Computed values

- first transition state in water for Si-N bond scission in the SiN cluster model Si(NHSiH₃)(NH₂)₂-NH₂ by HF in combination with H₃PO₄, 3 further explicit waters, etchant at 1 mol/L, its parts already together, associative path; at this point: Si-O forms: ωB97M-V/SMD//B3LYP-D4 WBI of the Si–N bond to the leaving group 0.61, IAO atomic charge at the Si centre 1.77 e, IAO partial charge of the leaving nitrogen atom -0.79 e, WBI of the forming Si–O bond 0.17
- the second transition state in the aqueous cleavage of the Si-N bond of Si(NHSiH3)(NH2)2-NHSiH3 (a cluster model of silicon nitride) by HF with H3PO4, 3 further explicit waters, etchant at 1 mol/L, its parts already together, associative path; at this point: Si-O forms: ωB97M-V/SMD//B3LYP-D4 WBI of the Si–N bond to the leaving group 0.73, IAO atomic charge at the Si centre 1.78 e, IAO partial charge of the leaving nitrogen atom -1.17 e, WBI of the forming Si–O bond 0.14
- third TS of HF₂⁻-induced Si–N bond scission in aqueous Si(OH)₃-NH₂ (a molecular model of silicon nitride), no further explicit waters, etchant at 1 mol/L, associative path; at this point: Si-N breaks: ωB97M-V/SMD//B3LYP-D4 WBI of the Si–N bond to the leaving group 0.19, IAO atomic charge at the Si centre 1.93 e, IAO partial charge of the leaving nitrogen atom -0.82 e
- first transition state in the aqueous cleavage of the Si-N bond of Si(OPO(OH)2)(OH)2-NHSiH3 (a cluster model of nitride in phosphoric acid) by HF with HCl, 3 further explicit waters, etchant at 1 mol/L, its parts already together, associative path; at this point: Si-F forms and H transfer: ωB97M-V/SMD//B3LYP-D4 WBI of the Si–N bond to the leaving group 0.56, IAO atomic charge at the Si centre 1.90 e, IAO partial charge of the leaving nitrogen atom -0.96 e, WBI of the forming Si–F bond 0.15
- first transition state in the aqueous cleavage of the Si-N bond of Si(CH3)2(NH2)-NHSiH3 (a cluster model of SiCN) by F⁻ with NH4⁺, 3 further explicit waters, etchant at 1 mol/L, its parts already together, associative path; at this point: Si-F forms and H transfer: ωB97M-V/SMD//B3LYP-D4 WBI of the Si–N bond to the leaving group 0.49, IAO atomic charge at the Si centre 1.58 e, IAO partial charge of the leaving nitrogen atom -1.07 e, WBI of the forming Si–F bond 0.34
- second transition state in the aqueous cleavage of the Si-N bond of Si(NHSiH3)(NH2)2-NHSiH3 (a cluster model of silicon nitride) by HO2⁻ (keeping its O-O bond), 3 further explicit waters, etchant at 1 mol/L, associative path; at this point: Si-N breaks and H transfer: ωB97M-V/SMD//B3LYP-D4 WBI of the Si–N bond to the leaving group 0.45, IAO atomic charge at the Si centre 1.68 e, IAO partial charge of the leaving nitrogen atom -1.07 e
- first transition state of the Si-N bond-breaking wet-etch reaction of Si(NHSiH₃)₂(NH₂)-NHSiH₃ (SiN_x cluster model) with aqueous H₂PO₄⁻, 3 further explicit waters, etchant at 1 mol/L, associative path; at this point: Si-O forms: ωB97M-V/SMD//B3LYP-D4 WBI of the Si–N bond to the leaving group 0.74, IAO atomic charge at the Si centre 1.73 e, IAO partial charge of the leaving nitrogen atom -1.18 e, WBI of the forming Si–O bond 0.16
- first transition state for Si-N bond cleavage in the silicon nitride cluster model Si(OH)₃-NH₂ by HF in water, 1 further explicit water, etchant at 1 mol/L, associative path; at this point: Si-F forms: ωB97M-V/SMD//B3LYP-D4 WBI of the Si–N bond to the leaving group 0.55, IAO atomic charge at the Si centre 1.93 e, IAO partial charge of the leaving nitrogen atom -0.79 e, WBI of the forming Si–F bond 0.07
- second intermediate in the aqueous cleavage of the Si-N bond of Si(NHSiH3)F2-NHSiH3 (a cluster model of silicon nitride) by HF2⁻ with NH4⁺, 3 further explicit waters, etchant at 1 mol/L, its parts already together, associative path; at this point: adduct: ωB97M-V/SMD//B3LYP-D4 WBI of the Si–N bond to the leaving group 0.82, IAO atomic charge at the Si centre 1.94 e, IAO partial charge of the leaving nitrogen atom -1.18 e
- fourth transition state in the aqueous cleavage of the Si-N bond of Si(SiH3)2(NH2)-NHSiH3 (a cluster model of silicon-rich nitride) by water (helped by H3PO4), 3 further explicit waters, etchant at 1 mol/L, associative path; at this point: H transfer: ωB97M-V/SMD//B3LYP-D4 WBI of the Si–N bond to the leaving group 0.42, IAO atomic charge at the Si centre 1.05 e, IAO partial charge of the leaving nitrogen atom -0.92 e
- fourth intermediate in the aqueous cleavage of the Si-N bond of Si(NHSiH3)(OH)2-NHSiH3 (a cluster model of silicon nitride) by acid hydrolysis with H3O⁺, 3 further explicit waters, etchant at 1 mol/L, associative path; at this point: adduct: ωB97M-V/SMD//B3LYP-D4 WBI of the Si–N bond to the leaving group 0.44, IAO atomic charge at the Si centre 1.83 e, IAO partial charge of the leaving nitrogen atom -0.93 e
- aqueous SiF2-NH in the ring SiF2NH(SiH2NH), before any attack on the bond shown by the dash: ωB97M-V/SMD//B3LYP-D4 WBI of the Si–N bond to the leaving group 0.81, IAO atomic charge at the Si centre 1.96 e, IAO partial charge of the leaving nitrogen atom -1.22 e, orbital energy of the HOMO -9.941 eV, LUMO eigenvalue (state may have diffuse character) 0.866 eV
- the second intermediate in the aqueous cleavage of the Si-N bond of Si(NH2)2(OH)-NHSiH3 (a cluster model of silicon nitride) by OH⁻, 4 further explicit waters, etchant at 1 mol/L, associative path; at this point: adduct: ωB97M-V/SMD//B3LYP-D4 WBI of the Si–N bond to the leaving group 0.72, IAO atomic charge at the Si centre 1.76 e, IAO partial charge of the leaving nitrogen atom -1.19 e
- intermediate in the aqueous cleavage of the Si-N bond of Si(OH)3-N(SiH3)2 (a cluster model of silicon nitride) by water (helped by acetic acid), 3 further explicit waters, etchant at 1 mol/L, associative path; at this point: adduct: ωB97M-V/SMD//B3LYP-D4 WBI of the Si–N bond to the leaving group 0.39, IAO atomic charge at the Si centre 1.85 e, IAO partial charge of the leaving nitrogen atom -1.10 e
- the intermediate in the aqueous cleavage of the Si-N bond of Si(OSiH3)3-NHSiH3 (a cluster model of silicon oxynitride) by HF with H3PO4, 3 further explicit waters, etchant at 1 mol/L, its parts already together, associative path; at this point: adduct: ωB97M-V/SMD//B3LYP-D4 WBI of the Si–N bond to the leaving group 0.44, IAO atomic charge at the Si centre 1.88 e, IAO partial charge of the leaving nitrogen atom -0.93 e, WBI of the newly formed Si–F bond 0.47
- first saddle point for aqueous F⁻ etching of the Si-N bond of SiF₃-NHSi(NH₂)₃, modelling silicon nitride, 3 further explicit waters, etchant at 1 mol/L, associative path; at this point: Si-F forms: ωB97M-V/SMD//B3LYP-D4 WBI of the Si–N bond to the leaving group 0.86, IAO atomic charge at the Si centre 2.05 e, IAO partial charge of the leaving nitrogen atom -1.22 e, WBI of the forming Si–F bond 0.05